Computed values

According to DFT-r2SCAN, Ga3Rh2La3 (P-62m) has a C_abs/V of a small sphere in water (400–700 nm) of 20 μm²/μm³ and a C_abs/V of a small sphere in water (700–1350 nm) of 5.1 μm²/μm³.
According to r2SCAN+U+rVV10, MnGa2I6Cl2 (C2/m) has a CB effective mass m_e* at 5° from the a* direction of 0.52 m_0, an effective mass of electrons along the crystallographic b axis of 0.68 m_0 and an electron m* at 5° relative to the c axis of 1.8 m_0.
According to DFT-r2SCAN, LaNiSi (P21/c) has an interband ε_2 at 0.5 eV of 59, an interband ε_2 at 0.75 eV of 38, an interband ε_2 at 1 eV of 28, an interband ε_2 at 1.25 eV of 27, an interband ε_2 at 1.5 eV of 23 and an interband ε_2 at 2 eV of 18.
According to r2SCAN shifted to the HSE06 gap, AlZnON (Pca21) has a refractive index at 589 nm for light polarized along a of 2.11, a refractive index along the b axis at 589 nm of 1.97 and a real part of the refractive index for E ∥ c at 589 nm of 2.12.
At the DFT-HSE06 level, ScCoNaCl6 (P-31c) shows a calculated electronic band gap of 4.43 eV.
According to DFT-r2SCAN, Sc6Mg2CS (Fm-3m) has an average Bader volume of Sc of 16.3 Å³, an average Bader volume of Mg of 33.9 Å³, an average Bader volume of C of 21.8 Å³ and an average Bader volume of S of 26.7 Å³.
At the DFT-r2SCAN level, Al8Co2Ce (Pbam) shows a max. atomic-sphere spin moment m_s of 0.89 μ_B and an energy of the most stable non-altermagnetic spin configuration with respect to the most stable altermagnetic one of -44 meV per magnetic atom.
According to r2SCAN+U, MoCaO3 (C2/c) has a magnetic moment per atom of 0.00 μB/atom.